Q: What does r²SCAN+rVV10 give for RuO4 adsorbed on a full inhibitor layer of 1,2,4-triazole (bound by triazole → C2H2N3* + ½ H2; 5.6 per nm²) on clean TiN(100) (1.78 nm² cell) (remark: not checked against measurements)?
A: The ΔE_ads for the molecularly adsorbed state (negative = stable) is -0.53 eV.

Q: What does ωB97M-V//r²SCAN+rVV10 give for 1-hexene adsorbed on amorphous Al2O3 surface bearing 7.2 OH groups per nm² (1.11 nm² cell) (remark: not checked against measurements; one patch of a glass that a learned potential made; the slab has a lower form)?
A: The ΔE_ads for the molecularly adsorbed state (negative = stable) is -0.78 eV.